{"formula": "Ni₅AgCu₄Bi₂", "sg": "Cm", "xc": "SOGGA", "DOS near EF (about ±0.4 eV) [states/eV per atom]": 0.622}
{"formula": "PdAu2", "sg": "Cmcm", "xc": "r²SCAN", "DOS near EF (about ±0.4 eV) [states/eV per atom]": 0.333, "total energy with respect to the I4/mmm-ordered phase [meV/atom]": -17.28}
{"formula": "RuCo₂IrRh₂Al₆", "sg": "Pmm2", "xc": "r²SCAN", "DOS near EF (about ±0.4 eV) [states/eV per atom]": 0.256}
{"formula": "ZrPt2Mg", "sg": "P42/mmc", "xc": "r²SCAN+SOC", "DOS near EF (about ±0.4 eV) [states/eV per atom]": 0.571}
{"formula": "HfCuPb", "sg": "Pnma", "case": "-1% biaxial strain in the (100) plane", "xc": "WC", "DOS near EF (about ±0.4 eV) [states/eV per atom]": 0.539}
{"formula": "Ti₂AsPSe₈", "sg": "C2/m", "case": "under biaxial strain of -1.2% in the (001) plane", "xc": "LDA", "DOS near EF (about ±0.4 eV) [states/eV per atom]": 0.403}
{"formula": "antimony selenide bromide (SbSeBr)", "sg": "P3m1", "case": "P3m1-type order, 25% pairs of dissimilar atoms", "xc": "HLE17", "DOS near EF (about ±0.4 eV) [states/eV per atom]": 0.405}
{"formula": "Sn4TiSe8Te2", "sg": "P3m1", "xc": "rev-vdW-DF2", "DOS near EF (about ±0.4 eV) [states/eV per atom]": 0.389}